excess fluorine atom in a-W₃₆Si₁₄N₅₀, in one cell, at the highest saddle of the easiest endless path, with nearby atoms Si 1.92, W 2.13, N 2.16 Å away | r²SCAN (remark: a learned potential made the glass) | imaginary vibrational frequency of F in the fixed host, lowest of three modes: 106 cm⁻¹ | F local vibrational mode (LVM) frequency (middle of three, fixed host): 393 cm⁻¹ | vibrational frequency ν_max of F (highest of 3 modes, fixed host): 511 cm⁻¹
excess fluorine atom in a-Ta₅₀Si₂₀N₃₀, in one cell, at the highest saddle of the easiest endless path, with nearby atoms Ta 2.02, Si 2.27, Ta 2.36, Ta 2.50 Å away | r²SCAN (remark: a learned potential made the glass) | imaginary vibrational frequency of F in the fixed host, lowest of three modes: 171 cm⁻¹ | F local vibrational mode (LVM) frequency (middle of three, fixed host): 250 cm⁻¹ | vibrational frequency ν_max of F (highest of 3 modes, fixed host): 453 cm⁻¹